DFT results

compound & symmetry & system & method & remark & result \\
\hline
tetragonal Ga2MgY2 & P4/mbm & - & DFT-r2SCAN & - & volume 23.3 Å³/atom \\
rhombohedral N3Si2Ti5 & R-3m & element: Si & r2SCAN, harmonic & - & root-mean-square displacement of Si along one axis at 298 K by r2SCAN 0.087 Å \\
cubic CrIn3O6 & Ia-3 & - & DFT-r2SCAN & - & net moment 0.00 μB/atom \\
orthorhombic Ba2KO & Cmme & - & r2SCAN+rVV10 & the magnetic order is undecided & net moment 0.05 μB/atom \\